Calculated properties

antipolar orthorhombic (Pbca) HfO2 doped with 6.25 cat.% Ca, charge-compensated by oxygen vacancies on 3.12% of the O sites (epitaxially strained to the (111) plane of the polar phase at 0% biaxial strain, in its own lowest-energy orientation, single Hf30Ca2O62 SQS) was studied in r2SCAN+rVV10, where its mean net Bader charge of Ca equals 1.59 e, its mean net Bader charge of Hf equals 2.72 e and its mean net Bader charge of O equals -1.37 e.